{"formula": "antimony-tellurium glass (50 at.% Sb and 50 at.% Te)", "xc": "r²SCAN with HSE06's shift", "remark": "a learned potential made the glass; this method failed a lab check: Tauc gap, between like materials", "calculated Tauc optical gap [eV]": 0.591}
{"formula": "aluminum silicon oxynitride glass (Al0.5Si0.5O0.987N0.509)", "xc": "r²SCAN with HSE06's shift", "remark": "a learned potential made the glass", "calculated Tauc optical gap [eV]": 5.47, "index of refraction (n) for 633 nm light": 1.753}
{"formula": "silicon yttrium aluminum oxynitride glass (Si0.57Y0.3Al0.13O0.63N0.77)", "xc": "r²SCAN with HSE06's shift", "remark": "a learned potential made the glass", "calculated Tauc optical gap [eV]": 4.39, "index of refraction (n) for 633 nm light": 1.978}
{"formula": "Se0.39Te0.27Si0.22Sb0.12 glass", "xc": "r²SCAN with HSE06's shift", "remark": "a learned potential made the glass; this method failed a lab check: Tauc gap, between like materials", "calculated Tauc optical gap [eV]": 1.36}